formula, space group, theory, K0 [GPa]
VNiRuGa, No. 119, r2SCAN, 228